DFT-r2SCAN predicts that a LuNiIn$_2$(1 3 0) slab [Cmcm, No. 63] (remark: on (130), C next to Lu, H to Lu and Ni) has a final-state energy for CH$_4$ dissociation onto adjacent sites (r2SCAN) of 0.46 eV.